Calculated properties

- Ga6Te3SeS2 (Cm, no. 8), Sn atom occupying a Ga lattice site (site 4 of 6), 1 in 18: rVV10 (remark: doubtful) substitution energy 1.00 eV
- Zn9Mg2Sr (C2/m, no. 12): HSE03 density of states within about 0.4 eV of the Fermi level 0.267 states/eV per atom